optB86b-vdW gives a titanium substitutional on bismuth in GeBi₂Te₄ [#166] (on 1 of 8 sublattice sites) (remark: doubtful: it includes the strain energy of another functional's geometry) a substitution energy of -0.5 eV. HSE predicts that a manganese substitutional on nickel in HfZrNi₂Ge₄ [#99] (on 1 of 8 sublattice sites) has a substitution energy of 2.1 eV.